First-principles data

Crystal & Space group & Case & Theory & Remark & Result \\
\hline
Re at an Ta site in a-Ta$_{40}$W$_{35}$Si$_{25}$ & - & mean over sites & PBEsol on r2SCAN geometries & not checked against measurements; a learned potential made the glass; only 2 sites gave a value & substitution energy relative to bulk Re and bulk Ta 0.37 eV \\
(000$\bar{1}$) face of 4H-SiC with one hydrogen atom bonded to every surface carbon atom & - & etch step (*Si)CH3 + H(g) → *Si• + CH4(g) (H• breaking the last C-Si back bond, from the C side; once the site has reacted with 2 H2), 0.98 nm² cell & rev-vdW-DF2//r2SCAN+rVV10 & r2SCAN+rVV10 missed its lab check on barriers; a lower path may exist; may include the relief of strain in an etched pit; on the hexagonally stacked one of this polytype's two terraces; semilocal DFT tends to lower or remove radicals' barriers & energy barrier for the back reaction from the adsorbed product complex 2.90 eV \\
hafnium(IV) silicate (HfSiO$_4$) & I4$_1$/amd & P$_\text{Si}$–Ti$_\text{Hf}$ complex, charge 0, C2v symmetry, atom: the defect's P, with 4 O as neighbours & r2SCAN & - & Einstein wavenumber ν̃_E in the stiffest direction with the remaining atoms held fixed 787 cm^-1; second-highest vibrational wavenumber from the single-atom partial Hessian (all other atoms frozen) 768 cm^-1; Einstein wavenumber along the softest principal axis (all other atoms fixed) 670 cm^-1 \\
ZrO$_2$:Sn (Pca2₁, Sn on 6.25% of cation sites) & - & (111) film at 0% biaxial strain, one quasi-random Zr30Sn2O64 cell, uniform polarization reversal through the tetragonal structure & r2SCAN+rVV10 & this method missed its lab check; real films switch at far lower fields & intrinsic coercive field from max. dE/dP along the path, forward switching 10.6 MV/cm; intrinsic coercive field for backward switching, from the steepest slope of the energy path 10.2 MV/cm \\